DFT results

Compound; System; Method; Remark; Thermochemical threshold at 0 K [eV]
gas-phase dissociative ionization e⁻ + WPhCl5 → WPhCl4⁺ + Cl + 2 e⁻; -; PBE0-D3(BJ)//ωB97X-D3(BJ); not checked against measurements; 9.63
gas-phase dissociative ionization e⁻ + tBuNH2 → NHtBu⁺ (rearranged) + H + 2 e⁻; parent molecule: tert-butylamine; PBE0-D3(BJ)//ωB97X-D3(BJ); -; 9.05
dissociative electron capture by gaseous ZrHCl3 to give ZrHCl2⁻ and atomic chlorine; -; CCSD(T)//ωB97X-D3(BJ); "not checked against measurements; a ground state's spin is unsure"; 3.82
electron-attachment-induced dissociation of gaseous YBr into Br⁻ and a neutral yttrium atom; -; CCSD(T)//ωB97X-D3(BJ); "not checked against measurements; an atom's spin-orbit lowering may be too small"; 1.32
the gas-phase dissociative electron attachment e⁻ + NCO → CN + O⁻; parent molecule: the neutral radical of the isocyanato ligand; B2GP-PLYP-D3(BJ)//ωB97X-D3(BJ); not checked against measurements; 4.53
the gas-phase dissociative ionization e⁻ + FeCpCl(CO) → FeCl(CO)⁺ + Cp + 2 e⁻; -; r²SCAN-D4//ωB97X-D3(BJ); "not checked against measurements; a ground state's spin is unsure"; 11.23
gas-phase dissociative ionization e⁻ + ScCl3(SMe2) → ScCl3⁺ + Me2S + 2 e⁻; -; ωB97M-V//ωB97X-D3(BJ); not checked against measurements; 12.26
gas-phase dissociative ionization e⁻ + Ir(MeCp)2 → Ir(MeCp)⁺ + MeCp + 2 e⁻; -; B2GP-PLYP-D3(BJ)//ωB97X-D3(BJ); not checked against measurements; 11.11
the gas-phase dissociative ionization e⁻ + SnCl2(CO) → SnCl(CO) + Cl⁺ + 2 e⁻; -; CCSD(T)//ωB97X-D3(BJ); not checked against measurements; 16.82
dissociative ionization of gas-phase IrCl(CO)3 by electron impact to give Ir(CO)3⁺ + Cl + 2e⁻; -; r²SCAN-D4//ωB97X-D3(BJ); not checked against measurements; 11.87
electron-impact cracking of SiCl3(OSiH3) gas to SiCl3⁺ + SiH3O + 2e⁻; -; ωB97M-V//ωB97X-D3(BJ); not checked against measurements; 13.55
the gas-phase ion-pair formation e⁻ + MgCl(OiPr) → MgCl⁻ + OiPr⁺ (rearranged) + e⁻; -; CCSD(T)//ωB97X-D3(BJ); not checked against measurements; 8.33